DFT results

Sr5Ta2O10 (P21), (100) surface; r2SCAN (remark: perhaps lowered by a distortion); surface energy: 0.86 J/m2
Be1 O4 Rh2 (Pnma), (011) face; r2SCAN (remark: may be polar); surface energy: 1.99 J/m2
Ga1 N1 Ti3 (Cmcm), (130) face; r2SCAN; surface energy: 1.99 J/m2
Cd2 Mg1 S3 (Cmc2₁), (110) face; r2SCAN; surface energy: 0.49 J/m2
Cu2ZnSiSe2S2 (C2), (11-1) surface; r2SCAN; surface energy: 0.45 J/m2
Ag1 Cu1 Ga2 Se2 Te2 (C2), (001) face; r2SCAN+rVV10; surface energy: 0.59 J/m2
Al1 Dy1 Ni1 (P6̄2m), (213̄0) face, nonmagnetic calculation; r2SCAN; surface energy: 1.55 J/m2
Cs1 Ga1 O2 (Fd3̄m), (331) face; r2SCAN (remark: perhaps lowered by a distortion); surface energy: 0.79 J/m2